We ran LDA on Cu2CdSiSe2Te2 (C2) and found that its volume is 24 Å³/atom.
We ran r2SCAN+SOC on ordered Sn0.125Ge0.625Si0.25 (Amm2) and found that its volume is 24 Å³/atom.
We ran GFN1-xTB (tight binding) on Sn9C (R3m) and found that its volume is 29 Å³/atom.
We ran SCAN on NaSrP (F-43m) and found that its volume is 29 Å³/atom.